NbTi₂Cs₂Te₅ (P6̄m2, #187) by r2SCAN (remark: the magnetic order is undecided) => net magnetic moment 0.0 μB/atom
PdCoSr₂O₄ (I4/mmm, #139) by HSE06 => net magnetic moment 0.0 μB/atom
CrCl₂ (I4₁/a, #88) by r²SCAN+rVV10 => net magnetic moment 0.0 μB/atom
SnMnMg₂O₆ (R3, #146) by r²SCAN+U+rVV10 => net magnetic moment 0.3 μB/atom